{"compound": "Er5(BO3)2F9", "space_group": "C2/c, #15", "method": "DFT-r2SCAN", "elastic constant (C11) [GPa]": 171, "elastic constant (C12) [GPa]": 96.7, "elastic constant (C13) [GPa]": 79.3, "elastic constant (C22) [GPa]": 233, "elastic constant (C23) [GPa]": 120, "elastic constant (C33) [GPa]": 278}
{"compound": "dysprosium orthochromite (DyCrO3)", "space_group": "Pnma, #62", "method": "r2SCAN+U", "elastic constant (C44) [GPa]": 94.2, "elastic constant (C55) [GPa]": 123, "elastic constant (C66) [GPa]": 125}